the reaction Sc(Me-amd)3* + H* → Sc(Me-amd)2* + HMe-amd* on Al/Sc-terminated Al3Sc(111), HMe-amd: N,N'-dimethylacetamidine, Me-amd: N,N'-dimethylacetamidinate; rev-vdW-DF2 (remark: the saddle is only one stage's, and another may be higher; DFT didn't follow the whole path); Sc-N bond length in the transition state (breaking bond) 2.49 Å; N-H bond length in the transition state (forming bond) 1.25 Å; imaginary frequency of the transition state (magnitude, rigid slab) 782 cm⁻¹; transition-state net Bader charge of the adsorbate -0.49 e; ΔE_ZPE‡ for the forward reaction -0.04 eV
monoclinic HfO2 (space group P21/c), Sn on Hf's site next to a vacancy of O, in its lowest form at each charge; DFT (r2SCAN) (remark: not checked against measurements); (0/-) level relative to the valence band maximum 3.93 eV; pressure derivative of the (0/-1) level position above the valence-band maximum 40 meV/GPa; pressure coefficient of the (0/-1) transition level relative to the conduction band, as depth below the CBM -34 meV/GPa
CH3CO_ads → CH3C_ads + O_ads step on the Ru/Si-terminated surface of CsCl-type RuSi(110); rev-vdW-DF2 (remark: not checked against measurements); ΔE_rxn (species adsorbed separately) -0.20 eV
reaction Ru(PhEt)(chd)* + O* → Ru(PhEt)* + cyclo[CH(O)CH2CH2CHCHCH]* on Ru(10-15), PhEt: ethylbenzene, chd: 1,3-cyclohexadiene; harmonic transition-state theory on r2SCAN+rVV10//rev-vdW-DF2 (remark: the same calculation in rev-vdW-DF2 missed its lab check on barriers; a bond is so stretched that an adsorbate may be little more than its pieces; the barrier may be far too high, as the path may not begin at the reactant's lowest pose; the path may not begin at the reactant's pose; DFT didn't follow the whole path); 200 °C forward rate constant per site at unit coverages, log10(k/s⁻¹) -24.6; 300 °C forward rate constant per site at unit coverages, log10(k/s⁻¹) -18.1; 400 °C forward rate constant per site at unit coverages, log10(k/s⁻¹) -13.5